| Crystal | System | Functional | Remark | ¹⁷O QCC (C_Q) [MHz] |
|---|---|---|---|---|
| amorphous InGaZnO4 (cooled at 270 K/ps) | O atom (bonded to 1 In, 1 Ga and 2 Zn; to 1 In, 1 Ga and 1 Zn without the defect; 3.72 Å from the defect) at interstitial H (charge +1; as a hydroxyl; nearest metals Ga at 2.4 Å, Zn at 2.4 Å, Zn at 2.6 Å, Zn at 2.9 Å and Zn at 3.2 Å) | LAK on r²SCAN geometries | such values missed their lab check; a learned potential made the glass | -1.83 |